Simulation summary

Compound; System; Method; Principal ¹⁴N hyperfine value (smallest in size) [MHz]; Principal ¹⁴N hyperfine value (middle in size) [MHz]; Principal ¹⁴N hyperfine value (largest in size) [MHz]; Core-polarization part of the isotropic ¹⁴N hyperfine coupling [MHz]
h-BN; N–H complex (N_{B}–H_{i}), at the measured lattice, charge -2, spin 1/2, about C1 symmetry, nucleus: N with 1 N at 1.35 Å and 2 B at 1.44 to 1.51 Å, 1.35 Å from the atom with the most spin; HSE06; 23.2; 23.6; 85.5; -19.6